Calculated properties

compound & space group & system & functional & electron mobility from full matrix elements, along the best axis [cm²/(V s)] & electron mobility in the basal plane, where the crystal is tetragonal, trigonal or hexagonal [cm²/(V s)] & electron mobility along c, where the crystal is tetragonal, trigonal or hexagonal [cm²/(V s)] & weighted electron mobility, the mobility times the density-of-states mass to the power 3/2 [cm²/(V s)] & momentum relaxation time of electrons [fs] & size of the Seebeck coefficient with 10¹⁸ electrons per cm³, by that model [μV/K] \\
\hline
TlSmS2 & No. 166 & carriers: both & PBEsol, with HSE06's band energies & 14 & 14 & 7 & 63 & 9 & 630 \\